{"formula": "Co4Fe3Si", "sg": "I4/mmm", "xc": "PBEsol", "Wulff-averaged surface energy [J m⁻²]": 2.586, "Wulff shape flatness": 1.01, "elongation of the Wulff shape": 1, "Wadell sphericity of the Wulff polyhedron": 0.94, "formation energy of a 5-nanometer particle [eV atom⁻¹]": 0.024}
{"formula": "O3SrTh", "sg": "Pnma", "xc": "r²SCAN", "Wulff-averaged surface energy [J m⁻²]": 1.00, "area fraction of the dominant facet family in the Wulff shape [%]": 43, "Wulff shape flatness": 1.032, "elongation of the Wulff shape": 1.02, "Wadell sphericity of the Wulff polyhedron": 0.93, "formation energy of a 5-nanometer particle [eV atom⁻¹]": -3.494}
{"formula": "Hf3OZr", "sg": "R3", "xc": "r²SCAN", "Wulff-averaged surface energy [J m⁻²]": 1.983, "area fraction of the dominant facet family in the Wulff shape [%]": 36, "Wulff shape flatness": 1.04, "elongation of the Wulff shape": 1, "Wadell sphericity of the Wulff polyhedron": 0.94, "formation energy of a 5-nanometer particle [eV atom⁻¹]": -0.909}
{"formula": "RbSc3S4", "sg": "P63/mmc", "xc": "r²SCAN", "Wulff-averaged surface energy [J m⁻²]": 0.65, "area fraction of the dominant facet family in the Wulff shape [%]": 38, "Wulff shape flatness": 1.45, "elongation of the Wulff shape": 1, "Wadell sphericity of the Wulff polyhedron": 0.90, "formation energy of a 5-nanometer particle [eV atom⁻¹]": -1.934}
{"formula": "AsSSc3", "sg": "Pnma", "xc": "r²SCAN", "Wulff-averaged surface energy [J m⁻²]": 1.12, "area fraction of the dominant facet family in the Wulff shape [%]": 30, "Wulff shape flatness": 1.075, "elongation of the Wulff shape": 1, "Wadell sphericity of the Wulff polyhedron": 0.95, "formation energy of a 5-nanometer particle [eV atom⁻¹]": -1.333}
{"formula": "NiAs-type TiSb", "sg": "P63/mmc", "case": "face: (0 0 1)", "xc": "PBEsol", "remark": "with most of the surface rearranged", "Wulff-averaged surface energy [J m⁻²]": 1.20, "area fraction of the dominant facet family in the Wulff shape [%]": 54, "Wulff shape flatness": 1, "elongation of the Wulff shape": 1.21, "Wadell sphericity of the Wulff polyhedron": 0.95, "formation energy of a 5-nanometer particle [eV atom⁻¹]": -0.303}
{"formula": "IrMnZr", "sg": "Cmcm", "xc": "r²SCAN", "Wulff-averaged surface energy [J m⁻²]": 2.147, "area fraction of the dominant facet family in the Wulff shape [%]": 22, "Wulff shape flatness": 1, "elongation of the Wulff shape": 1.04, "Wadell sphericity of the Wulff polyhedron": 0.97, "formation energy of a 5-nanometer particle [eV atom⁻¹]": -0.420}
{"formula": "Ge6Hf5Sc5", "sg": "Amm2", "xc": "r2SCAN+rVV10", "Wulff-averaged surface energy [J m⁻²]": 1.92, "Wulff shape flatness": 1.055, "elongation of the Wulff shape": 1.03, "Wadell sphericity of the Wulff polyhedron": 0.96, "formation energy of a 5-nanometer particle [eV atom⁻¹]": -0.532}
{"formula": "PbFCl-type FLaSe", "xc": "r²SCAN", "Wulff-averaged surface energy [J m⁻²]": 0.60, "area fraction of the dominant facet family in the Wulff shape [%]": 52, "Wulff shape flatness": 1.409, "elongation of the Wulff shape": 1, "Wadell sphericity of the Wulff polyhedron": 0.90, "formation energy of a 5-nanometer particle [eV atom⁻¹]": -3.235}
{"formula": "BFe6Ga2", "sg": "Fm-3m", "xc": "r²SCAN", "Wulff-averaged surface energy [J m⁻²]": 1.806, "Wulff shape flatness": 1, "elongation of the Wulff shape": 1, "Wadell sphericity of the Wulff polyhedron": 0.97, "formation energy of a 5-nanometer particle [eV atom⁻¹]": 0.147}
{"formula": "CrP4", "sg": "C2/c", "xc": "PBEsol", "Wulff-averaged surface energy [J m⁻²]": 1.16, "area fraction of the dominant facet family in the Wulff shape [%]": 39, "Wulff shape flatness": 1.021, "elongation of the Wulff shape": 1.06, "Wadell sphericity of the Wulff polyhedron": 0.90, "formation energy of a 5-nanometer particle [eV atom⁻¹]": -0.245}
{"formula": "CuRuO4", "sg": "Cmmm", "xc": "r²SCAN", "remark": "with most of the surface rearranged", "Wulff-averaged surface energy [J m⁻²]": 0.68, "area fraction of the dominant facet family in the Wulff shape [%]": 66.9, "Wulff shape flatness": 1.27, "elongation of the Wulff shape": 1.09, "Wadell sphericity of the Wulff polyhedron": 0.88, "formation energy of a 5-nanometer particle [eV atom⁻¹]": -0.800}